Calculated properties

When an O atom (bonded to 1 In, 1 Ga and 1 Zn at 1.82 to 2.18 Å) in In-Ga-Zn oxide (amorphous, 1:4:1 metal atomic ratio) (defect-free, quenched sample 5) is calculated with r2SCAN with semicore states (remark: such values missed their lab check; a learned potential made the glass), the NQCC C_Q for ¹⁷O is 4.15 MHz. When an O atom (bonded to 1 Ga and 2 Zn; 3.07 Å from the defect) at an O vacancy with one H 2.8 Å away (charge -1; as H on metal; the missing O was bonded to 4 In; the metals nearest to the vacant site are In at 1.7 Å, In at 2.0 Å, In at 2.2 Å, In at 2.4 Å and Ga at 3.4 Å) in amorphous In-Ga-Zn oxide (In:Ga:Zn = 3:2:1) is calculated with LAK on r2SCAN geometries (remark: such values missed their lab check; a learned potential made the glass; it may ionize in a larger cell; metals trap two of the electrons, and in HSE06 such forms are almost never as stable as charge +1), the NQCC C_Q for ¹⁷O is 4.55 MHz. We ran DFT-r2SCAN on an O atom (bonded to 3 In; 2.66 Å from the defect) at an O vacancy with one H 3.0 Å away (charge -1; as H on metal; the missing O was bonded to 1 Ga and 2 Zn; the metals nearest to the vacant site are Ga at 1.6 Å, Zn at 1.7 Å, Zn at 2.0 Å, Zn at 3.0 Å and Zn at 3.2 Å) in amorphous In-Ga-Zn oxide (In:Ga:Zn = 5:1:3) (remark: such values missed their lab check; a learned potential made the glass; it may ionize in a larger cell; metals trap two of the electrons, and in HSE06 such forms are almost never as stable as charge +1) and found that its NQCC C_Q for ¹⁷O is 4.72 MHz and its electric field gradient asymmetry parameter is 0.73. When an O atom (bonded to 2 In and 2 Zn at 2.00 to 2.27 Å) in amorphous In-Ga-Zn oxide (In:Ga:Zn = 3:1:1) (defect-free, quenched sample 5) is calculated with LAK on r2SCAN geometries (remark: such values missed their lab check; a learned potential made the glass), the NQCC C_Q for ¹⁷O is 2.77 MHz.